First-principles data

With HSE06, we obtain for delafossite CuAlO2 [R-3m, no. 166] a theoretical band gap of 3.49 eV.
With DD-RSH-CAM, we obtain for cubic ThO2 (at a pressure of 6 GPa) a theoretical band gap of 7.24 eV. In experiments on ThO2 (Fm-3m) at ambient pressure, the optical gap is 6.0 eV (approximate value).
Calculations on SnGe7Si4 [P1, no. 1] (-1.6% isotropic strain within the (001) plane) with HISS+SOC yield a theoretical band gap of 0.95 eV.
With HSE06, we obtain for Zn2Mn2S3Te [Pm, no. 6] a theoretical band gap of 1.08 eV.
Calculations on Al2Tl2SSe3 [P3m1, no. 156] with r²SCAN+SOC yield a theoretical band gap of 0.00 eV.
Calculations on In2SnS [I-42d, no. 122] (-1.5% isotropic strain within the (001) plane) with PBEsol yield a theoretical band gap of 0.00 eV.
Calculations on IrSiGe [Pmn2_1, no. 31] with LDA (VWN) yield a theoretical band gap of 0.00 eV.
With B3PW91, we obtain for BaPbTe2 [R-3m, no. 166] a theoretical band gap of 2.62 eV.